Calculated properties

formula  space group  method  E_form [eV atom⁻¹]
Sb₅O₇I  P6̄2c, hexagonal  r²SCAN+rVV10  -1.34
RbLiSnSe₂  C2/m, monoclinic  r²SCAN+rVV10  -1.05